According to HSE06 on r2SCAN geometries, a Zn atom (bonded to 4 O at 1.93 to 2.32 Å) in a-GaZnO (Ga:Zn = 5:1) (defect-free, quenched sample 1) (remark: such values missed their lab check; a learned potential made the glass) has a ⁶⁷Zn NQCC (C_Q) of 29.3 MHz.
At the HSE06 on r2SCAN geometries level, an O atom (bonded to 2 In and 1 Ga; 3.61 Å from the defect) at an O vacancy holding one H (charge -1; as H on metal; the missing O was bonded to 3 In; nearest metals In at 2.1 Å, In at 2.2 Å, In at 2.4 Å, Ga at 2.9 Å and In at 3.5 Å) in a-In–Ga–Zn–O with cation ratio In:Ga:Zn = 10:1:1 (remark: such values missed their lab check; a learned potential made the glass; it may ionize in a larger cell; metals trap two of the electrons, and in HSE06 such forms are almost never as stable as charge +1; includes a lasting rearrangement of the glass) shows a ¹⁷O C_Q of 4.10 MHz.